Simulation summary

Q: What does ωB97X-D3(BJ) give for the gas-phase abstraction Ir(acac)(CO)2 + NH2 → Ir(CH3C(O)CHC(CH2)O)(CO)2 + NH3 (acac: acetylacetonate)?
A: The ΔS‡ (298 K, 1 bar, doublet path, vs. separated reactants) is -133.5 J/(mol K) and the ΔE_ZPE (doublet TS minus separated reactants) is -1.9 kJ mol⁻¹.

Q: What does ωB97X-D3(BJ) give for the gas-phase silylation MoH2Cp2 + SiH4 → MoH(SiH3)Cp2 + H2?
A: The entropy of activation at 298 K and 1 bar (singlet pathway, from separated reactants) is -155.4 J/(mol K) and the ΔZPE‡ (singlet, relative to separated reactants) is -0.6 kJ mol⁻¹.

Task: estimate the ωB97X-D3(BJ) result for the gas-phase protolysis Ir(acac)(CO)2 + HCl → IrCl(CO)2 + Hacac (Hacac: acetylacetone (enol), acac: acetylacetonate).
Answer: entropy of activation at 298 K and 1 bar (singlet pathway, from separated reactants) -138.0 J/(mol K) and ΔZPE‡ (singlet, relative to separated reactants) -1.2 kJ mol⁻¹

Task: estimate the ωB97X-D3(BJ) result for the gas-phase reaction MoH2Cp2 + Si(OH)2(OSiH3)2 → MoH(OSi(OH)(OSiH3)2)Cp2 + H2 (second reactant: a molecular model of a geminal silanol; surface modeled: silica).
Answer: entropy of activation at 298 K and 1 bar (singlet pathway, from separated reactants) -196.6 J/(mol K) and ΔZPE‡ (singlet, relative to separated reactants) -5.9 kJ mol⁻¹

Task: estimate the ωB97X-D3(BJ) result for the gas-phase abstraction Ir(acac)(cod) + H → Ir(cyclo[CH2CH2CHCHCH2CHCHCH])(acac) + H2 (acac: acetylacetonate, cod: 1,5-cyclooctadiene).
Answer: ΔS‡ (298 K, 1 bar, doublet path, vs. separated reactants) -90.8 J/(mol K) and ΔE_ZPE (doublet TS minus separated reactants) -6.7 kJ mol⁻¹

Task: estimate the ωB97X-D3(BJ) result for the gas-phase reaction HfCl4 + Si(OH)(CH3)(OSiH3)2 → Hf(OSi(CH3)(OSiH3)2)Cl3 + HCl (second reactant: a molecular model of a silanol beside a methyl; surface modeled: a low-k organosilicate) (remark: another of the model's groups binds in the highest saddle, which may lie too low).
Answer: entropy of activation at 298 K and 1 bar (singlet pathway, from separated reactants) -211.6 J/(mol K) and ΔZPE‡ (singlet, relative to separated reactants) -4.9 kJ mol⁻¹

Q: What does ωB97X-D3(BJ) give for the gas-phase abstraction Ir(MeCp)(chd) + NH2 → Ir(cyclo[C(CH2)CHCHCHCH])(chd) + NH3 (chd: 1,3-cyclohexadiene)?
A: The ΔS‡ (298 K, 1 bar, doublet path, vs. separated reactants) is -151.1 J/(mol K) and the ΔE_ZPE (doublet TS minus separated reactants) is -1.3 kJ mol⁻¹.

Q: What does ωB97X-D3(BJ) give for the gas-phase protolysis Ir(acac)(CO)2 + HI → IrI(CO)2 + Hacac (Hacac: acetylacetone (enol), acac: acetylacetonate)?
A: The entropy of activation at 298 K and 1 bar (singlet pathway, from separated reactants) is -146.4 J/(mol K) and the ΔZPE‡ (singlet, relative to separated reactants) is 6.0 kJ mol⁻¹.

Task: estimate the ωB97X-D3(BJ) result for gas-phase abstraction from ZrF4 by CH3 to form ZrF3 and CH3F.
Answer: ΔS‡ (298 K, 1 bar, doublet path, vs. separated reactants) -108.9 J/(mol K) and ΔE_ZPE (doublet TS minus separated reactants) 13.6 kJ mol⁻¹

Task: estimate the ωB97X-D3(BJ) result for the gas-phase reaction Si(CH3)3(OCH3) + B(OH)(OSiH3)2 → Si(CH3)3(OB(OSiH3)2) + CH3OH (second reactant: a molecular model of boron's hydroxyl; surface modeled: silica).
Answer: entropy of activation at 298 K and 1 bar (singlet pathway, from separated reactants) -199.8 J/(mol K) and ΔZPE‡ (singlet, relative to separated reactants) 3.0 kJ mol⁻¹

Q: What does ωB97X-D3(BJ) give for the gas-phase oxidative addition Ir(acac)(CO)2 + SiH2Cl2 → IrH(SiHCl2)(acac)(CO)2 (acac: acetylacetonate)?
A: The entropy of activation at 298 K and 1 bar (singlet pathway, from separated reactants) is -172.5 J/(mol K) and the ΔZPE‡ (singlet, relative to separated reactants) is 0.5 kJ mol⁻¹.

Q: What does ωB97X-D3(BJ) give for the gas-phase silylation ZrCl4 + SiHCl3 → Zr(SiCl3)Cl3 + HCl?
A: The entropy of activation at 298 K and 1 bar (singlet pathway, from separated reactants) is -158.8 J/(mol K) and the ΔZPE‡ (singlet, relative to separated reactants) is -5.6 kJ mol⁻¹.

Q: What does ωB97X-D3(BJ) give for the vapor-phase addition reaction between Nb((CH3)3CN)(N(CH3)2)3 and NH3 that yields Nb((CH3)3CNH)(N(CH3)2)3(NH2)?
A: The entropy of activation at 298 K and 1 bar (singlet pathway, from separated reactants) is -150.2 J/(mol K) and the ΔZPE‡ (singlet, relative to separated reactants) is -4.4 kJ mol⁻¹.

Task: estimate the ωB97X-D3(BJ) (ωB97X-V for some structures) result for the gas-phase reaction Ru(cymene) + Si(OH)(NH2)3 → RuH(OSi(NH2)3)(cymene) (second reactant: a molecular model of a silanol on nitride; surface modeled: silicon nitride; cymene: p-cymene) (remark: another of the model's groups binds in the highest saddle, which may lie too low).
Answer: entropy of activation at 298 K and 1 bar (singlet pathway, from separated reactants) -225.6 J/(mol K) and ΔZPE‡ (singlet, relative to separated reactants) -0.5 kJ mol⁻¹

Q: What does ωB97X-D3(BJ) give for gas-phase abstraction from Al(CH3)2Cl by CH3 to form Al(CH2)(CH3)Cl and CH4?
A: The ΔS‡ (298 K, 1 bar, doublet path, vs. separated reactants) is -128.7 J/(mol K) and the ΔE_ZPE (doublet TS minus separated reactants) is -1.0 kJ mol⁻¹.

Q: What does ωB97X-D3(BJ) give for the gas-phase silylation reaction Si(CH3)4 + Si2H6 → CH3Si(CH3)2SiH3 + SiH3CH3?
A: The entropy of activation at 298 K and 1 bar (singlet pathway, from separated reactants) is -173.2 J/(mol K) and the ΔZPE‡ (singlet, relative to separated reactants) is 10.4 kJ mol⁻¹.